According to r2SCAN+rVV10, LaBiZnO4 (Pc) has a net magnetization of 0.00 Bohr magnetons per atom.

At the r2SCAN level, Cu3VO4 (I-42m) shows a net magnetization of 0.00 Bohr magnetons per atom.